Nb2WB6 (R-3m), on the lattice of Mo2WB6; r²SCAN (remark: without LO-TO splitting); top zone-centre optical mode: 873 cm⁻¹
TlPF6 (R-3m); PET-MAD-S 1.6 (machine-learned potential) (remark: without LO-TO splitting); top zone-centre optical mode: 793 cm⁻¹